Computed values

Within DFT (PBEsol), a Ni_Nb center in fergusonite lanthanum orthoniobate (space group C2/c, monoclinic) (1 in every 4 substituted) is found to have a net μ_spin per cell of 5 μB and a largest single-site spin moment (m_max) of 2.075 μB.
A Li_Bi center in rhombohedral bismuth iron oxide (1 in every 8 substituted) was studied in mBEEF, where its net μ_spin per cell equals 2 μB and its largest single-site spin moment (m_max) equals 3.969 μB.
Within DFT (PBEsol), a Bi_Te center (10-fold site) in La2STe2 (space group Cmc21, orthorhombic) (1 in every 12 substituted) is found to have a net μ_spin per cell of 1 μB and a largest single-site spin moment (m_max) of 0.346 μB.
Within PBEsol+SOC, a neutral V_Sc center (site 4 of 4) in YSc4InN6 (space group Pm, monoclinic) (24-atom host supercell) (remark: doubtful: the moment doesn't fit the electron count, so bands are partly filled on this k-mesh) is found to have a net μ_spin per cell of 0.754 μB, a largest single-site spin moment (m_max) of 0.235 μB and a maximum on-site orbital magnetic moment (absolute value) of 0.001 μB.
Within r2SCAN+rVV10, Ni substituting for Hg in HgTe (space group F-43m) (1 in 16) (remark: doubtful: the moment doesn't fit the electron count, so bands are partly filled on this k-mesh) is found to have a net μ_spin per cell of 1.852 μB and a largest single-site spin moment (m_max) of 1.000 μB.
Within HSE06 hybrid DFT, a P_S center in Rb2CoS2 (space group Ibam, orthorhombic) (dopant: P, 5%) (remark: not the ground state) is found to have a net μ_spin per cell of 29 μB and a largest single-site spin moment (m_max) of 2.496 μB.
Within SCAN+rVV10, a N_O center (site 1 of 3) in lanthanum fluoride molybdate (space group C2/m, monoclinic) (1 in every 16 substituted) is found to have a net μ_spin per cell of 1 μB and a largest single-site spin moment (m_max) of 0.567 μB.
Within DFT (PBEsol), a neutral Na interstitial in NaBa2Ni3O6 (space group Fmmm) (24-atom cell) is found to have a net μ_spin per cell of 1 μB and a largest single-site spin moment (m_max) of 0.196 μB.